Computed values

Q: What does DFT-r2SCAN give for ordered Ta$_{0.2}$Nb$_{0.8}$ (C2/m, No. 12)?
A: The mean distance from the Ta site to its 8 nearest neighbours is 2.866 Å.

Q: What does DFT-r2SCAN give for V$_{8}$CrTa (C2/m, No. 12)?
A: The mean distance from the Ta site to its 8 nearest neighbours is 2.642 Å.

Q: What does r2SCAN+D3(BJ) give for PtTa$_{2}$Te$_{6}$ (C2/m, No. 12)?
A: The mean distance from the Ta site to its 8 nearest neighbours is 2.881 Å.